First-principles data

C13H16AgBrN2 (space group P-1) was studied in r2SCAN+rVV10, where its EFG tensor eigenvalue V_zz for Ag equals -23.5 ×10²¹ V/m², its EFG asymmetry parameter η at the Ag site equals 0.57, its EFG tensor eigenvalue V_zz for Br equals 15.5 ×10²¹ V/m², its EFG asymmetry parameter η at the Br site equals 0.63, its abs(C_Q) for Br equals 116 MHz and its highest nuclear quadrupole resonance frequency of bromine equals 61.7 MHz.
RbK2InSb2 (space group Ibam) was studied in r2SCAN+rVV10, where its EFG tensor eigenvalue V_zz for Sb equals -23.9 ×10²¹ V/m², its EFG asymmetry parameter η at the Sb site equals 0.28, its abs(C_Q) for Sb equals 314 MHz and its highest nuclear quadrupole resonance frequency of antimony equals 92.7 MHz.